First-principles data

At the PBEsol on HSE06 geometries level, an O vacancy with added 2 F (charge 0; 0.3 Å into the amorphous HfO2 from the interface; nearest its centre are F at 0.9 Å, F at 1.6 Å and In at 2.3 Å) in a stack of amorphous HfO2 on amorphous InGa3Zn2O8 (remark: atoms' shifts narrowly missed their lab check; one small model of the interface) shows a defect-induced initial-state ΔEB(In 3d) for one atom at a distance of 2.3 Å from the defect center of 0.13 eV, a defect-induced initial-state ΔEB(Hf 4f) for one atom at a distance of 2.5 Å from the defect center of 0.25 eV, a defect-induced initial-state ΔEB(Zn 2p) for one atom at a distance of 2.7 Å from the defect center of 0.07 eV, a defect-induced initial-state ΔEB(O 1s) for one atom at a distance of 2.7 Å from the defect center of -0.08 eV, a defect-induced initial-state O 1s binding-energy shift for one atom 2.8 Å from the defect center (lower-valued of 2 site types at that distance) of 0.02 eV and an initial-state O 1s core-electron binding energy shift (ΔCEBE) induced by the defect on one atom lying 2.8 Å from its centre, the higher in value of 2 classes at that radius of 0.24 eV.
According to PBEsol on HSE06 geometries, an O vacancy (charge 0; 1.3 Å into the amorphous In2O3 from the interface; nearest its centre are In at 1.8 Å, Hf at 2.3 Å and O at 2.4 Å) in a stack of a-HfO2-coated a-In2O3 (remark: atoms' shifts narrowly missed their lab check; one small model of the interface) has a defect-induced initial-state ΔEB(In 3d) for one atom at a distance of 1.8 Å from the defect center of 0.34 eV, a defect-induced initial-state ΔEB(Hf 4f) for one atom at a distance of 2.3 Å from the defect center of 0.22 eV, a defect-induced initial-state ΔEB(O 1s) for one atom at a distance of 2.4 Å from the defect center of 0.41 eV, a defect-induced initial-state ΔEB(In 3d) for one atom at a distance of 2.4 Å from the defect center of 0.42 eV, a defect-induced initial-state ΔEB(In 3d) for one atom at a distance of 2.6 Å from the defect center of 0.49 eV and a defect-induced initial-state ΔEB(O 1s) for one atom at a distance of 2.6 Å from the defect center of 0.32 eV.